At the r²SCAN level, an In atom (with a share of the trapped electrons; neighbours O at 2.10, 2.13, 2.35 and 2.41 Å; nearest metal In at 2.89 Å; 2.85 Å from the defect) at interstitial H (charge -1; as a hydroxyl; nearest metals Zn at 2.3 Å, In at 2.5 Å, Ga at 2.6 Å, In at 2.8 Å and In at 3.4 Å) in amorphous In-Ga-Zn-O (In:Ga:Zn = 3:2:1) (remark: such values missed their lab check, which had only other elements; a learned potential made the glass; it may ionize in a larger cell; metals trap two of the electrons, and in HSE06 such forms are almost never as stable as charge +1) shows a C_Q(¹¹⁵In) of -303 MHz and a quadrupolar asymmetry of 0.64.

At the r²SCAN level, a Zn atom (bonded to 4 O; 2.59 Å from the defect) at an O vacancy holding one H (charge -1; as H on metal; the missing O was bonded to 1 In and 3 Zn; nearest metals In at 1.4 Å, Zn at 1.8 Å, Zn at 2.1 Å, Zn at 2.7 Å and Zn at 3.3 Å) in amorphous In-Zn-O with In:Zn = 1:3 (remark: not checked against measurements; a learned potential made the glass; it may ionize in a larger cell; metals trap two of the electrons, and in HSE06 such forms are almost never as stable as charge +1; without the cell's charged background, about 0.2 eV higher per unit of positive charge; with the core hole its sign may differ) shows an initial-state Zn 1s core-level shift (CLS) from the mean Zn binding energy in the defect-free film of -0.28 eV and an initial-state zinc 1s core-electron binding energy minus that of the same atom without the defect of -0.36 eV.

At the PBE0-D4//rev-vdW-DF2 level, solid Zn(C8H14NO)2 (C8H14NO has SMILES CCCN=C(C)C=C(C)[O-]) (molecular C2 phase with a 2-formula-unit primitive cell) (remark: the same calculation in rev-vdW-DF2 missed its lab check on differences between like compounds) shows a ΔE$_{sub}$ (static, no vibrations) of 128.5 kJ mol⁻¹, a ΔH$_{subl}$ at 298 K (est., static energy less 2RT) of 123.6 kJ mol⁻¹ and a D4 dispersion contribution to the static sublimation energy of 127.2 kJ mol⁻¹.

According to PBEsol at r2SCAN's lattice, the C$_{\mathrm{O}}$–Ga$_{\mathrm{Al}}$ complex in sapphire (Al$_2$O$_3$) (charge -2, C1 symmetry, local vibrational mode: the 2nd highest of 2) (remark: its lab check passed, but had no case like this; the structure may be metastable in r2SCAN; may lie within the host's longitudinal optical band) has a harmonic wavenumber ν̃ of 887 1/cm.

At the HSE06 ΔSCF on r2SCAN geometries level, a Zn atom (neighbours O at 1.97, 1.99, 2.08 and 2.18 Å; H at 1.78 Å; nearest metal Zn at 2.82 Å; 1.78 Å from the defect) at interstitial H (charge -1; as H on metal; nearest metals Zn at 1.8 Å, In at 1.8 Å, Ga at 2.3 Å, Zn at 2.6 Å and In at 3.5 Å) in amorphous In-Ga-Zn oxide (In:Ga:Zn = 3:1:2) (remark: not checked against measurements; a learned potential made the glass; usually not the lowest form at this charge; without the cell's charged background, about 0.2 eV higher per unit of positive charge) shows a Zn 2p binding energy relative to the average for zinc in the defect-free film of 0.20 eV.

At the r2SCAN+rVV10 level, one Ni atom on free-standing monolayer 1T-HfSe2 with one Se vacancy in the upper face (at the transition state for passing through) (remark: the spin state depends on the k-mesh) shows a Hirshfeld spin moment of Ni of 0.74 μB and a net spin moment of 0 μB.

At the transition-state theory on ωB97M-V//r2SCAN+rVV10 level, the reaction O-H* + TiI4 → O-TiI3* + HI on a-SiO$_2$ (4.1 OH/nm²) (cell footprint 1.45 nm², gas pressure set to 10 Pa) (remark: r2SCAN+rVV10 missed its lab check on sticking probabilities; a lower path may exist; one patch of a glass that a learned potential made; the slab has a lower form) shows an Arrhenius parameter E$_a$ for the rate constant from the adsorbed state at 250 °C of 0.51 eV, a log10 of the forward rate constant from the adsorbed state (s⁻¹) at 250 °C of 7.4, a log10 of the backward rate constant (s⁻¹) at 250 °C of 4.7 and a base-10 logarithm of the reactive sticking coefficient, 250 °C of -3.1.

At the rev-vdW-DF2 level, the elementary step AlH(N(CH$_3$)$_2$)* → Al(N(CH$_3$)$_2$)* + H* over W(110) (remark: this method missed its lab check) shows an energy barrier for the surface reaction from the adsorbed initial state of 0.09 eV.

According to r2SCAN ΔSCF, Li on Zn's site next to Sn on In's site in InGaZnO4 (P2/m) (Ga and Zn ordered in rows, charge 0, on the In site with 6 O at 2.17 to 2.23 Å, atom: Sn with 6 O at 2.05 to 2.14 Å, part of the defect) (remark: such values missed their lab check, which had only other elements) has a Sn 3d core-level binding energy shift relative to substitutional Sn on the Ga site in charge state +1 of -0.61 eV, an initial-state term of ΔE$_B$(Sn 3d) (reference: Sn on the Ga site, defect charge +1) of -0.59 eV and a Sn 3d XPS shift due to final-state effects (referenced to tin substituting for gallium in the +1 charge state) of -0.02 eV.

According to r2SCAN+rVV10, a free-standing (100) film of 3 cation layers cut from antipolar orthorhombic (Pbca) HfO2 (indexed on a 10.0 × 5.2 × 5.0 Å cell, bare) (remark: not checked against measurements; it may have no barrier to the lower form; only metastable) has a mean Bader charge of the cations in cation layer 1 from the higher-vacuum-level face of 2.55 e, a mean Bader charge of the cations in cation layer 2 from the higher-vacuum-level face of 2.64 e and a mean Bader charge of the cations in cation layer 3 from the higher-vacuum-level face of 2.57 e.

At the PBE0-D3(BJ)//ωB97X-D3(BJ) level, the CH3OCHF⁺ + F + 2e⁻ channel in electron ionization of gaseous CHF2OCH3 (parent molecule: difluoromethyl methyl ether) shows a thermodynamic threshold (T = 0 K) of 12.09 eV.

At the ωB97M-V/SMD//B3LYP-D4 level, the aqueous oxidation of the Si-Si bond of Si(SiH3)3-SiH3 (a cluster model of silicon) by HO2⁻ (3 further explicit waters, etchant at 1 mol/L, multistep oxidation) (remark: this method missed its lab check) shows a free energy of the Si–O bond-forming transition state TS1 relative to the isolated reactants at 25 °C of 34.1 kJ mol⁻¹, an IM1 Gibbs energy minus the sum of the isolated reactant Gibbs energies (bond unbroken, T = 25 °C) of 18.9 kJ mol⁻¹, a G(TS2) − G(separated reactants) for the Si–Si bond-breaking step at 25 °C of 33.6 kJ mol⁻¹, a ΔG(INT2) vs. separated reactants (bond broken, site left vacant, 25 °C) of 8.4 kJ mol⁻¹, a Gibbs energy of the third transition state relative to the separated reactants (Si-O forms, O-O breaks and H transfer, 25 °C) of 37.3 kJ/mol and a relative free energy of the product complex (PC) at 25 °C, with the sum of the isolated reactants set to zero of -471.8 kJ mol⁻¹.